Simulation summary

1. V₂AlFeNi₂O₈ [C2/m], start: HSE06: G0W0 from HSE06 bandgap from single-shot GW on top of HSE06 2.65 eV, minimum spin-conserving direct band gap (HSE06+G0W0) 2.72 eV, CBM spin splitting ΔE_CBM (G₀W₀/HSE06) 1.73 eV, energy separation between spin-up and spin-down valence band maxima from one-shot GW on HSE06 1.13 eV
2. Zn2CoMnO4 [Pm], start: HSE06: G0W0 from HSE06 bandgap from single-shot GW on top of HSE06 1.84 eV, minimum spin-conserving direct band gap (HSE06+G0W0) 2.04 eV, CBM spin splitting ΔE_CBM (G₀W₀/HSE06) 0.14 eV, energy separation between spin-up and spin-down valence band maxima from one-shot GW on HSE06 1.24 eV
3. NiN₂O₂F₄ [C2/m], start: HSE06: G0W0 from HSE06 bandgap from single-shot GW on top of HSE06 3.74 eV, minimum spin-conserving direct band gap (HSE06+G0W0) 3.76 eV, CBM spin splitting ΔE_CBM (G₀W₀/HSE06) 0.00 eV, energy separation between spin-up and spin-down valence band maxima from one-shot GW on HSE06 0.00 eV
4. FeCuLa₂O₆ [R3̄], start: HSE06: G0W0 from HSE06 bandgap from single-shot GW on top of HSE06 1.86 eV, minimum spin-conserving direct band gap (HSE06+G0W0) 2.27 eV, CBM spin splitting ΔE_CBM (G₀W₀/HSE06) 1.69 eV, energy separation between spin-up and spin-down valence band maxima from one-shot GW on HSE06 0.72 eV